Simulation summary

NH3 adsorbed on AlN(10-10), with one OH on each top Al and one H on each top N, coverage 1.08 per nm², intact by r2SCAN+rVV10 (remark: the surface is metastable, as it has a lower form) -> net Bader charge on the adsorbate 0.02 e, vacuum level shift on adsorption -0.26 eV
H$_2$O on Si(110) terminated by one H atom per surface Si atom, molecular adsorption, coverage 0.80 nm⁻² by r2SCAN+rVV10 -> net Bader charge on the adsorbate -0.01 e, vacuum level shift on adsorption -0.03 eV
Al(N(CH$_3$)$_2$)(CH$_3$) adsorbed on Al/Sc-terminated Al$_3$Sc(111) by rev-vdW-DF2 -> net Bader charge on the adsorbate -0.01 e, work function change on adsorption (one adsorbate per 1.16 nm²) -0.34 eV, highest harmonic wavenumber of the adsorbate 3018 cm-1
atomic Cl adsorbed on α-cristobalite SiO2(101) with 4.9 OCH3 per nm², coverage 0.61 per nm² by r2SCAN+rVV10 (remark: at best metastable, as a reacted form is lower in r2SCAN+rVV10) -> net Bader charge on the adsorbate -0.40 e, vacuum level shift on adsorption 0.41 eV, magnitude of the adsorbate's Hirshfeld spin moment 0.37 μB
Mo(NtBu)2(NMe2)2 adsorbed on amorphous Si3N4 with 4.3 NH2 and 4.3 NH per nm², coverage 0.43 per nm², intact by r2SCAN+rVV10 (remark: partly dissociated, with a bond stretched by over 18%; one small patch, and a learned potential made the glass; the surface is metastable, as it has a lower form; a bond of the surface opens) -> net Bader charge on the adsorbate -0.06 e, vacuum level shift on adsorption -0.25 eV
adsorbed NH$_3$ on amorphous Al$_2$O$_3$ at an OH coverage of 7.2 groups per nm², molecular adsorption, coverage 0.90 nm⁻² by r2SCAN+rVV10 (remark: one small patch, and a learned potential made the glass; the surface is metastable, as it has a lower form) -> net Bader charge on the adsorbate 0.04 e, vacuum level shift on adsorption -0.72 eV
SiH$_4$ on Cp-covered NiSi(111) (mixed Ni/Si termination, initially 1.3 Cp ligands per nm²), lateral cell area: 1.54 nm² by rev-vdW-DF2 (remark: an adsorbed state may be short-lived) -> net Bader charge on the adsorbate -0.02 e, work function change on adsorption 0.02 eV, highest harmonic wavenumber of the adsorbate 2182 cm-1
BuSH adsorbed on amorphous Si2N2O with 1.7 NH2, 3.4 OH and 3.4 NH per nm², molecular adsorption, coverage 0.85 nm⁻² by r2SCAN+rVV10 (remark: one small patch, and a learned potential made the glass; the surface is metastable, as it has a lower form) -> net Bader charge on the adsorbate 0.00 e, vacuum level shift on adsorption -0.16 eV
SiH$_4$ on unpassivated CoSi$_2$(111), Si-Co-Si trilayer-terminated, molecular adsorption, coverage 0.91 nm⁻² by r2SCAN+rVV10 (remark: at best metastable, as a reacted form is lower in r2SCAN+rVV10) -> net Bader charge on the adsorbate -0.02 e, work function change on adsorption -0.04 eV
Sc(CH3NC(CH3)NCH2)Cp2 adsorbed on Sc/Si-terminated ScSi(010) (axes c < a < b) by rev-vdW-DF2 (remark: the program warned about an electronic state) -> net Bader charge on the adsorbate -1.30 e, work function change on adsorption (one adsorbate per 1.6 nm²) -0.11 eV, highest harmonic wavenumber of the adsorbate 3205 cm-1
MeNH2 adsorbed on bare Cu(111), coverage 1.14 per nm², intact by r2SCAN+rVV10 -> net Bader charge on the adsorbate 0.09 e, work function change on adsorption -1.10 eV
CH2CHC adsorbed on Ir(211) by rev-vdW-DF2 -> net Bader charge on the adsorbate -0.40 e, work function change on adsorption (one adsorbate per 1.09 nm²) -0.39 eV, highest harmonic wavenumber of the adsorbate 3025 cm-1
NO on an initially clean (100) surface of TiN, molecular adsorption, coverage 0.86 nm⁻² by r2SCAN+rVV10 -> net Bader charge on the adsorbate -1.13 e, work function change on adsorption 0.82 eV, magnitude of the adsorbate's Hirshfeld spin moment 0.00 μB
COS(ads) on clean Rh(111), molecular adsorption, coverage 1.01 nm⁻² by r2SCAN+rVV10 (remark: at best metastable, as a reacted form is lower in r2SCAN+rVV10) -> net Bader charge on the adsorbate 0.03 e, work function change on adsorption -0.37 eV
CHCHCCHCH on the Si-terminated C49-TiSi$_2$(021) surface (a < c < b) by rev-vdW-DF2 -> net Bader charge on the adsorbate -2.73 e, work function change on adsorption (one adsorbate per 1.36 nm²) -0.43 eV, highest harmonic wavenumber of the adsorbate 3019 cm-1
EtOH adsorbed on bare rutile SnO2(110), molecular adsorption, coverage 0.78 nm⁻² by r2SCAN+rVV10 -> net Bader charge on the adsorbate 0.08 e, vacuum level shift on adsorption -0.74 eV
Mo(NH)Cl$_5$ bound to the (001) face of β-Mo$_2$N terminated by both molybdenum and nitrogen by rev-vdW-DF2 (remark: some starts fell apart, so it may be short-lived) -> net Bader charge on the adsorbate -1.54 e, work function change on adsorption (one adsorbate per 1.08 nm²) 1.67 eV, highest harmonic wavenumber of the adsorbate 3333 cm-1
SiMe2(NMe2)2 adsorbed on bare NiAl(110), molecular adsorption, coverage 1.08 nm⁻² by r2SCAN+rVV10 -> net Bader charge on the adsorbate -0.22 e, work function change on adsorption -2.08 eV
adsorbed CH$_3$C on Si-terminated NbSi$_2$(10-12) by rev-vdW-DF2 -> net Bader charge on the adsorbate -1.63 e, work function change on adsorption (one adsorbate per 1.53 nm²) -0.15 eV, highest harmonic wavenumber of the adsorbate 2972 cm-1
c-[C(CHC)CHCHCHCH] adsorbed on RuAl(100) with Al termination by rev-vdW-DF2 -> net Bader charge on the adsorbate -2.19 e, work function change on adsorption (one adsorbate per 1.07 nm²) 0.23 eV, highest harmonic wavenumber of the adsorbate 3116 cm-1
SiHOC(CH$_3$)(CHC(CH$_3$)(O))/Mo(321) by rev-vdW-DF2 -> net Bader charge on the adsorbate -1.32 e, work function change on adsorption (one adsorbate per 1.11 nm²) -0.67 eV, highest harmonic wavenumber of the adsorbate 3075 cm-1
GaCl$_3$ adsorbate on a hydroxylated TiO$_2$(001) anatase surface with a terminal OH coverage of 4.7 per nm², molecular adsorption, coverage 0.78 nm⁻² by r2SCAN+rVV10 (remark: the real surface's reconstruction is left out) -> net Bader charge on the adsorbate -0.06 e, vacuum level shift on adsorption 0.62 eV
adsorbed CH$_3$N on Si-terminated NiSi$_2$(111) by rev-vdW-DF2 -> net Bader charge on the adsorbate -1.26 e, work function change on adsorption (one adsorbate per 1.15 nm²) -0.32 eV, highest harmonic wavenumber of the adsorbate 2989 cm-1
ZrCp(NMe2)3 adsorbed on a free monolayer of MoS2, molecular adsorption, coverage 0.72 nm⁻² by r2SCAN+rVV10 -> net Bader charge on the adsorbate 0.04 e, vacuum level shift on adsorption -0.23 eV